DFT results

We ran DFT (r2SCAN) on substitutional indium on the tin site (next to 3 Ge and 1 Sn) in ordered Sn0.375Ge0.375Si0.25 (#6) (1 of 12 replaced) and found that its near-Fermi-level density of states (DOS, window half-width ≈ 0.4 eV) is 0.134 states/eV per atom. When Fe substituting for Ni in HfRuNiZn (Pmmm) (1 in 8) is calculated with DFT (r2SCAN), the near-Fermi-level density of states (DOS, window half-width ≈ 0.4 eV) is 0.293 states/eV per atom, the degree of spin polarisation around EF is -18.09 %, the total spin moment ms of the cell is 1.777 μ_B and the largest local magnetic moment (spin contribution) is 2.313 μ_B. We ran r2SCAN+rVV10 on Co2ZnSi (#123) and found that its heat of formation is -0.28 eV per atom. We ran PET-OMat-S (machine-learned potential) on Sr3Au2Al7 (R-3m) and found that its bulk modulus is 57 GPa. We ran PBEsol+D3(BJ) on a sheet of Ag2TeI6 (P-31m) (1 layer) and found that its VBM depth below vacuum is 5.82 eV. When the (100) surface of WCo2Ni (I4/mmm) (5.4 Å film) is calculated with r2SCAN+rVV10, the work function is 4.87 eV. We ran revTPSS on La4SnPbGe4 (#83) (remark: doubtful: it includes the strain energy of another functional's geometry) and found that its ΔH_mix relative to La2SnGe2 (P4/mbm) and La2PbGe2 (P4/mbm) is 1.509 meV/atom. When a neutral Ca vacancy (10-fold site) in Ca4Bi2O (I4/mmm) (35-atom cell, from the pure elements) is calculated with PET-OMat-S (machine-learned potential), the formation energy E_f is 2.79 eV. We ran PET-OMat-S (machine-learned potential) on the neutral hydrogen interstitial in CeMnSi (#129) (vs. pure elements, 24 atoms/cell) and found that its formation energy E_f is -0.46 eV. We ran DFT (r2SCAN) on substitutional germanium on the antimony site in Ra2MgSb2 (#72) (1 of 12 replaced) (remark: doubtful) and found that its computed widest DOS gap near the Fermi level EF is 0.471 eV. We ran GAM on CuHgSI (Pna21) and found that its computed Eg^dir is 0.853 eV. We ran DFT (PBEsol) on substitutional tungsten on the vanadium site in Ti5VC3 (#65) (1 of 4 replaced) and found that its near-Fermi-level density of states (DOS, window half-width ≈ 0.4 eV) is 0.635 states/eV per atom. We ran mBEEF on Hf2TaSn2Se10 (#12) and found that its near-Fermi-level density of states (DOS, window half-width ≈ 0.4 eV) is 0.170 states/eV per atom. When MnCo2NiPt4 (#42) is calculated with DFT (r2SCAN), the average distance d_avg from Pt to the 12 nearest atoms is 2.692 angstrom. When Zr2Zn3Ga3 (#47) is calculated with DFT (r2SCAN), the length of lattice vector a is 3.991 angstrom, the b is 4.036 angstrom and the c lattice constant is 8.161 angstrom. We ran hybrid DFT (HSE06) on O substituting for N (site 4 of 4) in InGa3Al2N6 (Pmm2) (16.7% O) and found that its computed widest DOS gap near the Fermi level EF is 1.377 eV and its computed E_LUMO − E_HOMO is 0.000 eV.